Calculated properties

| compound | functional | remark | migration barrier of the pair of substitutional Sc and a vacancy on Ru sites (along [1-210]) [eV] | migration barrier of the pair of substitutional Sc and a vacancy on Ru sites (along [10-1-1]) [eV] |
|---|---|---|---|---|
| Sc diffusion along the (10-12)[1-210] symmetric tilt grain boundary in hcp Ru | DFT (PBEsol) | the same calculation in r2SCAN missed its lab check | 2.57 | 3.40 |